WC predicts that In$_{2}$Li$_{3}$ (#166) has a mean density of states in a window of roughly ±0.2 eV centred on E$_{F}$ of 0.208 states/eV per atom.